Computed values

Calculations on In3GaSe3 (Pnnm, orthorhombic) with DFT (r2SCAN) yield a theoretical band gap of 0.7 eV.